{"compound": "cubic Se4Tb3", "space_group": "#220", "method": "r2SCAN", "per-atom electron population of the occupied Tb(5d) states": 2.0, "per-atom electron population of the occupied Se(4p) states": 4.6, "normalized first moment of the occupied Se 4p projected density of states about E_F [eV]": -4.87}